Task: estimate the r²SCAN result for an O atom (bonded to 1 In and 2 Ga; 3.95 Å from the defect) at interstitial H (charge +1; as a hydroxyl; nearest metals In at 2.8 Å, In at 2.8 Å, Ga at 2.8 Å, In at 2.9 Å and Ga at 2.9 Å) in InGaZnO<sub>4</sub> (amorphous, low density, 4.75 g/cm³) (remark: not checked against measurements; a learned potential made the glass; without the cell's charged background, about 0.2 eV higher per unit of positive charge; with the core hole its sign may differ).
Answer: initial-state contribution to the O 1s binding energy shift from the average over O atoms in the defect-free film -0.04 eV and initial-state contribution to the O 1s binding energy shift, referenced to the same atom with no defect present 0.07 eV

Task: estimate the transition-state theory on r2SCAN+rVV10 result for H2O adsorbed on a full inhibitor layer of methoxytrimethylsilane (bound by SiMe3(OMe) + H* → SiC3H9* + CH4O; 2.5 per nm²) on a-HfO<sub>2</sub> (6.7 OH/nm²) (1.19 nm² surface unit cell, gas-phase pressure of 10 Pa) (remark: this method missed its lab check on layers' densities and losses; one patch of a glass that a learned potential made).
Answer: log10 of the equilibrium fractional coverage by the intact molecule at 250 °C, ignoring reactions -3.0

Q: What does GGA-PBEsol give for Ca/Si co-substituted wurtzite AlN with cation-site fractions of 12.5% Ca and 12.5% Si (zero external stress, single Al<sub>36</sub>Ca<sub>6</sub>Si<sub>6</sub>N<sub>48</sub> SQS cell, lowest-lying free (unconstrained) switching path found, 48-f.u. cell) (remark: not checked against measurements)?
A: The ΔE<sub>sw</sub> (switching barrier) is 67.3 meV per formula unit.

Q: What does RPBE//rev-vdW-DF2 give for the loss of one H atom from adsorbed CHCHCHCHCHCH to the Rh(111) surface, leaving CHCHCHCHCHC* and H* (remark: not checked against measurements)?
A: The ΔE<sub>rxn</sub> (species adsorbed separately) is -0.12 eV.

Q: What does RPBE//r2SCAN+rVV10 give for the etch step (*N)2SiF2 + HF(g) + NH3(g) → (*N)SiF3 + *NH + NH3(g) (HF breaking the Si-N back bond, with NH3 as the proton's relay; once the site has reacted with 1 HF) on β-Si<sub>3</sub>N<sub>4</sub>(10-10) surface with 4.5 NH<sub>2</sub> and 4.5 NH groups per nm² (1.32 nm² surface cell) (remark: r2SCAN+rVV10 missed its lab check on barriers; a higher saddle may lie on the way; a lower path may exist; the saddle covers only part of the step)?
A: The forward activation barrier starting from the adsorbed reactant is 1.31 eV, the ΔE<sub>TS</sub> (relative to the separated reactants) is 0.65 eV and the backward barrier from the adsorbed product state is 1.32 eV.

Task: estimate the CCSD(T)//PBE0-D3(BJ) result for the gas-phase reaction TiH(OMe)3 → Ti(OMe)2 + MeOH (remark: not checked against measurements).
Answer: ΔH(298 K) of reaction 282.3 kJ/mol

Q: What does rev-vdW-DF2//r2SCAN+rVV10 give for the reaction [C5H7O2]* + Zr(NMe2)4 → NMe2* + [C5H7O2]Zr(NMe2)3* (Zr(NMe2)4 = tetrakis(dimethylamido)zirconium) at a full inhibitor layer of acetylacetone (enol) (bound by Hacac → C5H7O2* + ½ H2; 2.7 per nm²) on bare Cu(111) slab (1.48 nm² supercell) (remark: not checked against measurements; a product has no bond to the surface, and might desorb)?
A: The reaction energy from the separated reactants to the adsorbed products is -1.59 eV.

Task: estimate the rev-vdW-DF2 result for the elementary step *Al(C<sub>2</sub>H<sub>5</sub>)(acac) → *Al(C<sub>2</sub>H<sub>5</sub>) + *acac on the Al/Ni termination of NiAl(110) (acac: acetylacetonate) (remark: this method puts whole depositions too far uphill).
Answer: ΔE<sub>rxn</sub> (species adsorbed separately) 0.85 eV